substitutional B on the W site in amorphous WN, mean over sites by r2SCAN meta-GGA (remark: not checked against measurements; a learned potential made the glass; some hops differ from the host atom's; only 1 site gave a value; sites were chosen for an easy hop of the host's atom) -> relative activation energy for vacancy hopping vs W (barrier difference less binding) 1.18 eV